DFT results

* PbCaHf2O6 [P4/mmm], at 3 GPa: CHGNet 0.3.0 (machine-learned potential) atomic volume 13.9 Å³ per atom
* Sn4GeSi7 [Pm], under biaxial strain of -2% in the (001) plane: GFN1-xTB (tight binding) atomic volume 24.5 Å³ per atom